DFT results

MACE-MPA-0+D3(BJ) (machine-learned potential) predicts that Si substituting for B in GaAlBAs3 in C2221 (1 in 4) has a substitution energy of -0.68 eV.
DFT (PBEsol) gives tantalum-site antimony (6-fold site) in Ta₂NbN₃ in #190 (site fraction 1/12) a substitution energy of 6.64 eV.